Computed values

We ran rev-vdW-DF2 on r2SCAN+rVV10 geometries on the reaction Si-CH3 + H2S → Si-SH + CH4 of one molecule with one Si-CH3 bond in porous organosilicate glass (SiCOH) with two methyl groups to three Si (modelled as Si27C18O45H54) (at one 1.84 Å bond picked as typical, with the attacked Si bonded to 3 O and 1 C, and the leaving C to 3 H and 1 Si at angles of 110°, 111° and 111° to the bond) (remark: barely checked against measurements; the glass is a bond-switching model; probably about 0.2 eV too low, to judge by coupled cluster on molecules) and found that its TS energy (relative to the isolated molecule and bare glass) is 2.18 eV and its activation barrier ΔE‡ referenced to the molecule's most stable precursor state at the bond is 2.54 eV.
We ran rev-vdW-DF2 on r2SCAN+rVV10 geometries on the reaction Ge-Ge + HCl → Ge-Cl + H-Ge of one molecule with one Ge-Ge bond in GeSe in the amorphous state (for a typical Ge–Ge bond of 2.47 Å, with 2 Se and 2 Ge neighbors on the attacked atom and 2 Se and 2 Ge on the leaving atom, whose other bonds make angles of 91°, 102° and 151° with this bond) (remark: barely checked against measurements; a learned potential made the glass; probably about 0.2 eV too low, to judge by coupled cluster on molecules; the highest of 2 saddles; a higher saddle may lie on the way) and found that its TS energy (relative to the isolated molecule and bare glass) is 1.37 eV and its activation barrier ΔE‡ referenced to the molecule's most stable precursor state at the bond is 1.76 eV.